DFT results

[r2SCAN] CoV2H6 (I4/mmm, no. 139): density = 4.90 g/cm3, formation energy with respect to competing phases = 50 meV per atom, cohesive energy (E_coh) = 3.26 eV atom⁻¹, total DOS at the Fermi energy = 0.31 per eV per atom
[r2SCAN] Ti3VFe4Sb4 (I-42m): density = 7.08 g/cm3, formation energy with respect to competing phases = 36 meV per atom, cohesive energy (E_coh) = 4.27 eV atom⁻¹, total DOS at the Fermi energy = 0.49 per eV per atom
[r2SCAN] AlCr3C2 (P6_3/mmc, no. 194): density = 5.26 g/cm3, formation energy with respect to competing phases = 36 meV per atom, cohesive energy (E_coh) = 4.94 eV atom⁻¹, total DOS at the Fermi energy = 0.59 per eV per atom
[r2SCAN+U] WMn2O5 (P2_1/c, no. 14): density = 5.91 g/cm3, formation energy with respect to competing phases = 22 meV per atom
[r2SCAN] Ba4LaNi3O12 (R-3m): density = 6.26 g/cm3, formation energy with respect to competing phases = 56 meV per atom, cohesive energy (E_coh) = 5.18 eV atom⁻¹, total DOS at the Fermi energy = 0.63 per eV per atom
[r2SCAN+rVV10] TlLaTe2 (Fm-3m): density = 7.89 g/cm3, formation energy with respect to competing phases = 134 meV per atom, cohesive energy (E_coh) = 4.06 eV atom⁻¹
[r2SCAN] BaTe2O7 (Cmcm, no. 63): density = 6.26 g/cm3, formation energy with respect to competing phases = 14 meV per atom, cohesive energy (E_coh) = 4.19 eV atom⁻¹
[r2SCAN] RhSc3B2 (P6_3/mmc, no. 194): density = 4.65 g/cm3, formation energy with respect to competing phases = 302 meV per atom, cohesive energy (E_coh) = 5.50 eV atom⁻¹, total DOS at the Fermi energy = 0.70 per eV per atom
[r2SCAN+U] NiCuO2 (C2/m, no. 12): density = 6.85 g/cm3, formation energy with respect to competing phases = 99 meV per atom, total DOS at the Fermi energy = 0.10 per eV per atom
[r2SCAN+rVV10] Mn5TeCl9 (P2_1/c, no. 14): density = 3.57 g/cm3, formation energy with respect to competing phases = 31 meV per atom, cohesive energy (E_coh) = 3.62 eV atom⁻¹
[r2SCAN+rVV10] BiPt2KFr3Sb3 (Pmn2_1, no. 31): density = 7.27 g/cm3, formation energy with respect to competing phases = 6 meV per atom
[r2SCAN] HgCuBa2O4 (P4/mmm, no. 123): density = 6.88 g/cm3, formation energy with respect to competing phases = -6 meV per atom, cohesive energy (E_coh) = 4.30 eV atom⁻¹
[r2SCAN] Pd3Mn2Mg (P2/m, no. 10): density = 8.34 g/cm3, formation energy with respect to competing phases = 20 meV per atom, cohesive energy (E_coh) = 3.99 eV atom⁻¹, total DOS at the Fermi energy = 0.19 per eV per atom
[r2SCAN+U] MnBO3 (C2/c): density = 4.14 g/cm3
[r2SCAN+U+rVV10] MoV2O7 (P-1, no. 2): density = 3.75 g/cm3, formation energy with respect to competing phases = 35 meV per atom
[r2SCAN+U] Mn2MoO6 (P42/mnm): density = 5.21 g/cm3, formation energy with respect to competing phases = 42 meV per atom
[r2SCAN] Ni9VTi2 (P-6m2, no. 187): density = 8.31 g/cm3, formation energy with respect to competing phases = 19 meV per atom, cohesive energy (E_coh) = 5.03 eV atom⁻¹, total DOS at the Fermi energy = 0.45 per eV per atom
[r2SCAN] MnCo4O8 (P2_1/c, no. 14): density = 6.25 g/cm3, formation energy with respect to competing phases = 29 meV per atom, cohesive energy (E_coh) = 4.91 eV atom⁻¹
[r2SCAN] hexagonal SnFe: density = 7.89 g/cm3, formation energy with respect to competing phases = 69 meV per atom, cohesive energy (E_coh) = 3.89 eV atom⁻¹, total DOS at the Fermi energy = 0.45 per eV per atom
[r2SCAN] In2CuSi2N5 (R-3m, no. 166): density = 6.04 g/cm3, formation energy with respect to competing phases = 341 meV per atom, cohesive energy (E_coh) = 4.50 eV atom⁻¹
[r2SCAN+U] Cu2CeO4 (I4_1/a, no. 88): density = 6.91 g/cm3
[r2SCAN] AlZn2Ni (Pm, no. 6): density = 6.87 g/cm3, formation energy with respect to competing phases = 44 meV per atom, cohesive energy (E_coh) = 3.11 eV atom⁻¹, total DOS at the Fermi energy = 0.31 per eV per atom
[r2SCAN] BiCu5Y2 (Pmm2, no. 25), no spin: density = 7.82 g/cm3, cohesive energy (E_coh) = 4.07 eV atom⁻¹, total DOS at the Fermi energy = 0.484 per eV per atom
[PBEsol] Z-phase NbCrN: density = 8.07 g/cm3, formation energy with respect to competing phases = -8 meV per atom, total DOS at the Fermi energy = 0.38 per eV per atom